First-principles data

cleavage of adsorbed CH₃NC(CH₃)(O)NCH₃ into a surface-bound N,N'-dimethylacetamidinate ligand and one oxygen adatom on Ru(101̄5), Me-amd: N,N'-dimethylacetamidinate by RPBE//rev-vdW-DF2 → transition-state energy relative to the adsorbed reactant 0.41 eV
the reaction SiCH3* → CH3* + Si* on Mo(110) by RPBE//rev-vdW-DF2 → transition-state energy relative to the adsorbed reactant 1.48 eV